Simulation summary

substitutional S on the Ni site at the Σ5(210)[001] symmetric tilt grain boundary of CsCl-type NiAl, solute coverage 2.73 atoms/nm²
functional: r2SCAN + Landauer transport
remark: this method missed its lab check on pure metals' clean boundaries; the solute changed the boundary's structure; may not be converged
segregation-induced change in GB specific resistance: 0.376 fΩ m²
area-specific resistance: 1.19 fΩ m²
mean probability of electron backscattering at the interface: 54.8 %
G/A (Landauer): 0.4596 ×10¹⁵ S/m²

B impurity at the bcc Mo Σ9 (114)[1-10] symmetric tilt GB, interstitial site, solute coverage 1.19 atoms/nm²
functional: LAK + Landauer transport
remark: the same calculation in r2SCAN missed its lab check on pure metals' clean boundaries
segregation-induced change in GB specific resistance: -0.026 fΩ m²
area-specific resistance: 0.931 fΩ m²
mean probability of electron backscattering at the interface: 52.5 %
G/A (Landauer): 0.5637 ×10¹⁵ S/m²

B at the Σ9 (221)[1-10] symmetric tilt grain boundary in fcc Cu, interstitial site, solute coverage 1.3 atoms/nm²
functional: LAK + Landauer transport
remark: the same calculation in r2SCAN missed its lab check on pure metals' clean boundaries; may not be converged
segregation-induced change in GB specific resistance: 0.017 fΩ m²
area-specific resistance: 0.272 fΩ m²
mean probability of electron backscattering at the interface: 23.6 %
G/A (Landauer): 0.8686 ×10¹⁵ S/m²

O at the (11-23)[1-100] symmetric tilt grain boundary in hcp Ru, interstitial site, solute coverage 3.63 atoms/nm²
functional: PBEsol + Landauer transport
remark: the same calculation in r2SCAN missed its lab check on pure metals' clean boundaries; may not be converged
segregation-induced change in GB specific resistance: 0.039 fΩ m²
area-specific resistance: 0.686 fΩ m²
mean probability of electron backscattering at the interface: 54.3 %
G/A (Landauer): 0.7910 ×10¹⁵ S/m²